Calculated properties

## orthorhombic LiNdTi₂O₆ (space group Pmc2₁)
r²SCAN results
static k value: 35.5
measured: Li0.5Nd0.5TiO3 (alloy, perovskite): static permittivity 75.4 (ceramic, at microwave frequency, network analyzer)

## trigonal K₃Lu(AsO₄)₂ (space group P3̄m1)
r²SCAN results
volumetric mass density: 4.34 g/cm³
decomposition energy (negative if stable): 9 meV atom⁻¹
cohesive energy per atom: 4.73 eV per atom

## monoclinic AsPO₄ (space group P2₁)
HSE results
static k value: 15.5

## tetragonal Lu₄Nb₃O₁₂(AsO₄) (space group P4̄)
r2SCAN+rVV10 results
atomic volume: 11.6 A^3/atom

## rhombohedral LiCaIrH₆ (space group R3m)
r²SCAN results
atomic volume: 11.6 A^3/atom

## hexagonal CaHgC₄ (space group P6/mmm)
r²SCAN results
formation energy per atom: -0.18 eV per atom

## cubic MgZnSn (space group F4̄3m)
GGA-PBE results
atomic volume: 24.2 A^3/atom

## rhombohedral Li₂MgIrSi (space group R3m)
r²SCAN results
formation energy per atom: -0.49 eV per atom

## Hg4SiS6 (space group Cc)
HSE results
computed energy band gap: 1.28 eV

## orthorhombic NaSb₃O₄I₂ (space group Amm2)
r²SCAN results
atomic volume: 20.1 A^3/atom

## monoclinic Tl₂Hg₃Se₄ (space group C2/c)
r2SCAN+rVV10 results
total magnetic moment per atom: 0.00 Bohr magnetons per atom

## trigonal BaCdSbH (space group P3m1), start: r²SCAN
derived from G₀W₀@r2SCAN results
computed absolute difference between the G0W0 band gap and 1.7 eV: 0.06 eV

## monoclinic Rb₂SrP₂O₇ (space group C2/c)
r²SCAN results
remark: with a line 80% as strong at 346 cm⁻¹
position of the strongest Raman peak between 120 and 400 cm⁻¹: 320 cm^-1

## orthorhombic LaAcO₂Te (space group Cmcm), start: r²SCAN
G₀W₀@r2SCAN results
minimum direct band gap Eg (G0W0 on r2SCAN): 3.71 eV
lowest direct bandgap relative to the fundamental bandgap (one-shot GW from r2SCAN): 0.09 eV

## rhombohedral Li₄ZnP₂ (space group R3m)
r²SCAN results
total magnetic moment per atom: 0.00 Bohr magnetons per atom

## orthorhombic CdZn₂O₃ (space group Cmc2₁)
r²SCAN results
total magnetic moment per atom: 0.00 Bohr magnetons per atom

## alpha″-Fe₈N
r²SCAN results
transport spin polarization: -20 %
minimum plasma frequency over all directions: 2.74 eV
highest Drude plasma frequency along any direction: 2.96 eV
electron mean free path–resistivity product λρ_0: 21.7 10⁻¹⁶ Ω m²
resistivity × electron MFP, best axis: 21.5 10⁻¹⁶ Ω m²
resistivity–mean free path product along the least favorable axis: 22.2 10⁻¹⁶ Ω m²

## trigonal SrHf₂N₃ (space group P3̄m1)
r2SCAN+rVV10 results
volumetric mass density: 10.23 g/cm³
decomposition energy (negative if stable): -19 meV atom⁻¹
cohesive energy per atom: 6.76 eV per atom
DOS at EF: 0.20 per eV per atom

## PdTl (space group P6/mmm)
r2SCAN+rVV10 results
volumetric mass density: 12.15 g/cm³
decomposition energy (negative if stable): -3 meV atom⁻¹
cohesive energy per atom: 3.64 eV per atom
DOS at EF: 0.46 per eV per atom

## orthorhombic Y₂TiO₅
r²SCAN results
atomic volume: 13.4 A^3/atom

## zinc-blende boron antimonide
r²SCAN results
total magnetic moment per atom: 0.00 Bohr magnetons per atom

## rhombohedral WO₃ (tungsten trioxide) (space group R3c)
r2SCAN+U results
remark: without LO-TO splitting
highest-frequency Γ mode without LO–TO splitting: 1073 cm^-1

## trigonal Cd₂SeBr₂ (space group P3̄m1)
a calculation of effective masses (r2SCAN on HSE06+D3's structure, without spin-orbit coupling) results
mh* along the lightest direction: 0.76 m_0
splitting between the top two valence bands at the VBM: 0.00 eV
smallest vertical gap to the next band up among states near the conduction band edge: 1.62 eV
smallest separation ΔE_min to the next band for near-edge hole states: 0.00 eV

## monoclinic AlSeCl (space group P2₁/c)
r2SCAN+rVV10 results
total magnetic moment per atom: 0.00 Bohr magnetons per atom

## rhombohedral Sc₂CuZn₃ (space group R3̄m)
linear response in PBEsol results
λep: 0.45

## orthorhombic CsLiHfSe₃ (space group Cmcm)
TASK results
computed energy band gap: 2.00 eV

## rhombohedral Pb₆Sn (space group R3̄m)
anisotropic Eliashberg theory in PBEsol results
anisotropic Eliashberg Tc: 5.2 K

## cubic Cu₄TeS₃ (space group P4̄3m)
r2SCAN+rVV10 results
total magnetic moment per atom: 0.00 Bohr magnetons per atom

## rhombohedral RbKSn₂F₆ (space group R3)
LDA results
volumetric mass density: 4.38 g/cm³

## tetragonal Mn₂AuH (space group I4̄m2)
r²SCAN results
formation energy per atom: -0.17 eV per atom

## V14OsSb (space group Pm-3m)
PBEsol, quasi-harmonic to first order results
average linear thermal expansion coefficient at 300 K (PBEsol): 7.5 10⁻⁶/K
mean linear CTE (300–1000 K, PBEsol): 8.3 10⁻⁶/K
average Grüneisen parameter at 300 K (PBEsol): 1.59
thermal pressure coefficient αK_T at 300 K (PBEsol): 4.63 MPa/K

## tetragonal Ca₃Cu₂S₂F₄ (space group I4/mmm)
optB86b-vdW results
atomic volume: 14.5 A^3/atom